* InSe3 in P1, triclinic: HSE06+D3 formation energy -0.33 eV/atom
* MgZrI6 in P-31c, trigonal: r²SCAN+rVV10 formation energy -1.12 eV/atom
* monoclinic NbTe2 in C2/m: optB86b-vdW formation energy -0.46 eV/atom
* LiPd6Te in I4/mmm, tetragonal: DFT (r2SCAN) formation energy -0.30 eV/atom
* calcite-type magnesium carbonate: hybrid DFT (HSE06) formation energy -2.12 eV/atom; vs measured: formation enthalpy -1095.8 kJ/mol (magnesite, 298.15 K)
* Tl2CeSe3 in P21/m, monoclinic: r²SCAN+rVV10 formation energy -1.17 eV/atom
* langasite-type Sr3Fe3NbSi2O14: r²SCAN+U formation energy -2.79 eV/atom
* Hf2Zr2O in Cmce: DFT (r2SCAN) formation energy -1.20 eV/atom
* Fe3GaGe2 in P6/mmm, hexagonal: DFT (r2SCAN) formation energy -0.08 eV/atom
* MgSn2As2 in Cmc21: r²SCAN+rVV10 formation energy -0.24 eV/atom
* AgMg2InSe4 in Pmn21, orthorhombic: DFT (r2SCAN) formation energy -1.00 eV/atom
* Y3Rh in Pnma, orthorhombic: DFT (r2SCAN) formation energy -0.52 eV/atom
* Ga2C4As2N2H16S7 in C2/c, monoclinic: r²SCAN+rVV10 formation energy -0.33 eV/atom
* Be2Ge2Sb3P in C2: DFT (r2SCAN) formation energy -0.05 eV/atom
* La6Rh3Pd in R3, rhombohedral: DFT (r2SCAN) formation energy -0.68 eV/atom
* NiVO4 in C2/m, monoclinic: r²SCAN+U formation energy -1.70 eV/atom
* Tl12As in Im-3, cubic: DFT (r2SCAN) formation energy 0.03 eV/atom
* Zr3CBi in Cmcm, orthorhombic: DFT (r2SCAN) formation energy -0.71 eV/atom
* SbAs3Te6 in Cm, monoclinic: HSEsol formation energy -0.03 eV/atom
* Ca3Pd4Ge4 in Immm: DFT (r2SCAN) formation energy -0.74 eV/atom
* HfPtGe in Pnma: DFT (PBEsol) formation energy -0.96 eV/atom
* Ba5Sb4 in Cmce, orthorhombic: DFT (r2SCAN) formation energy -1.31 eV/atom
* CaZnTeS in R3m, rhombohedral: r²SCAN+rVV10 formation energy -1.30 eV/atom
* Mn2FeAl3 in P4/mmm, no spin: DFT (r2SCAN) formation energy 0.09 eV/atom